OsGa2 (Fddd, no. 70)
functional: hybrid DFT (HSE06)
net spin moment: 0.00 Bohr magnetons per atom

BeV2O6 (P-1, no. 2)
functional: r²SCAN+U
cell volume per atom: 15.7 Å³/atom

LaAlBr6 (P4122), (112) surface
functional: DFT (r2SCAN)
ionization potential (IP): 7.32 eV

Sc5Ni2Sb (I4/mcm)
functional: DFT (r2SCAN)
remark: the magnetic order is undecided
largest atomic magnetic moment: 0.09 μB
volume magnetization μ_0M: 0.03 T
Fermi-level spin polarization magnitude: 19 %

Mg4Zn3O7 (Cmmm, no. 65), carriers: electrons
functional: HSE06 with spin-orbit coupling where it matters, over all directions
effective mass of electrons: 0.30 m0

WS2 (tungsten disulphide) (P31m, no. 157)
functional: r²SCAN+D4
B_0: 51 GPa
expt.: WS2 (P63/mmc): bulk modulus = 61 GPa

K15Sc7Ir8O30 (C2/m, no. 12), gap: HSE06, wavelength: 589, thickness: 500
functional: r²SCAN with independent particles and HSE06's gap
polarization-dependent absorption edge shift: 0.58 eV
absorption coefficient at 589 nm: 0.00 per μm
maximum theoretical power conversion efficiency (PCE) of a solar absorber layer 500 nm thick: 0.6 %
independent-particle electronic dielectric constant: 4.26
Abbe number: 26.7

CaSeO3 (calcium selenite) (P21/c, no. 14)
functional: r²SCANh
net spin moment: 0.00 Bohr magnetons per atom

CoNiSi2 (P21), (010) surface, no spin
functional: DFT (PBEsol)
surface energy γ: 1.63 J m-2

Fe5Al4O2N3 (P-4m2, no. 115)
functional: DFT (r2SCAN)
cell volume per atom: 11.5 Å³/atom

MoTeO6 (R-3, no. 148), copper at an interstitial site (Cu_i)
functional: DFT (r2SCAN)
remark: may include the filling of a band
Cu binding energy (one added atom): -0.15 eV

CuNO3 (copper(I) nitrate) (Cc, no. 9)
functional: r²SCAN+U+rVV10
B_0: 33 GPa

Li2MgSnSe4 (Pmn21, no. 31)
functional: the study of doping limits (r²SCAN+rVV10, against HSE06's band edges)
n-type pinning energy below the CBM: 0.70 eV
p-type pinning energy relative to the VBM: 0.83 eV
lower of the n-type and p-type doping limits: 0.70 eV

SrLaO(OH)Se (R-3m), (0001) surface
functional: r²SCAN+rVV10
depth of the valence band maximum below the vacuum level in semilocal DFT: 2.70 eV
semi-local DFT electron affinity (EA): 0.39 eV

ZnInAlO4 (Cmcm, no. 63)
functional: hybrid DFT (HSE06)
theoretical bandgap energy: 3.34 eV

Ag15CuTa15NbO48 (R3, no. 146)
functional: r²SCANh
mass per unit volume: 9.10 g cm⁻³